First-principles data

With hybrid DFT (HSE06), we obtain for a random alloy of SnSe1.259Te0.741 in P-3m1 a calculated minimum of E$_{c}$(k) − E$_{v}$(k) over the k-points evaluated of 1.48 eV.